NiCoO$_{2}$ (space group R$\bar{3}$m), +0.75% biaxial strain in the (0001) plane | DFT (PBEsol) | mean Fermi velocity ⟨v$_{F}$⟩ 2.320 10⁵ m/s | energy relative to the unstrained structure 0.899 meV atom⁻¹ | average in-plane stress (σ$_{xx}$ + σ$_{yy}$)/2 (tensile > 0) 2.358 GPa
Tl3Al (space group P-6m2) | DFT (r2SCAN) | mean Fermi velocity ⟨v$_{F}$⟩ 9.187 10⁵ m/s
CeMg (space group Pm$\bar{3}$m) | DFT (PBEsol) | mean Fermi velocity ⟨v$_{F}$⟩ 0.920 10⁵ m/s
α-Zr (space group P63/mmc), +3% biaxial strain in the (10-10) plane, other dimensions held | DFT (PBE) (remark: doubtful) | mean Fermi velocity ⟨v$_{F}$⟩ 2.812 10⁵ m/s
InBiS$_{2}$ (space group P$\bar{6}$m2), at 1.5 GPa | DFT (PBEsol) | mean Fermi velocity ⟨v$_{F}$⟩ 3.963 10⁵ m/s
FeCoCuPb (space group F-43m) | WC | mean Fermi velocity ⟨v$_{F}$⟩ 4.152 10⁵ m/s | largest local magnetic moment (spin contribution) 2.865 μ_B
Hg3Bi (space group Fm-3m) | DFT (LDA) | mean Fermi velocity ⟨v$_{F}$⟩ 8.350 10⁵ m/s | C11 53.78 GPa | C12 67.00 GPa | C44 -12.98 GPa
L12 TiPd3 (space group Pm-3m) | optB88-vdW | mean Fermi velocity ⟨v$_{F}$⟩ 2.600 10⁵ m/s